Computed values

Within HISS, extra O atom at an interstitial site near the amorphous HfO₂/amorphous Al₂O₃ interface (located 0.1 Å from interface 2 within a-Al₂O₃, at q = 0 bonded to 1 Al + 2 Hf + 1 O, at q = -2 bonded to 1 Al + 2 Hf) (remark: one site in one model; shallow levels aren't counted) is found to have a stable charge with the Fermi level at the VBM of amorphous HfO2 of 0.00 e and a stable charge with the Fermi level at the CBM of amorphous HfO2 of -2 e.
Within TASK, an O vacancy with added F near the interface of amorphous HfO2 on amorphous SiO2 (1.5 Å into the amorphous SiO2 from interface 1) (remark: one site in one model; shallow levels aren't counted) is found to have a stable charge with the Fermi level at the VBM of amorphous HfO2 of 1 e and a stable charge with the Fermi level at the CBM of amorphous HfO2 of -1 e.